La2YRhPd2Sn3(010) surface (Amm2), thickness t = 6.5 Å by DFT-HSE06 (remark: doubtful: it includes the strain energy of another functional's geometry) -> γ_surf 1.14 J/m²
YCo2Si2(100) surface (I4/mmm), thickness t = 7.7 Å by DFT (LDA) (remark: doubtful: it includes the strain energy of another functional's geometry) -> γ_surf 2.45 J/m²
Ir2Co2NiAl5 (P2/m), (110) surface, 7.9 Å film by DFT-r2SCAN -> γ_surf 2.76 J/m²
MoRuNi(010) surface (P2_1/m), thickness t = 10.6 Å by DFT-PBEsol -> γ_surf 2.80 J/m²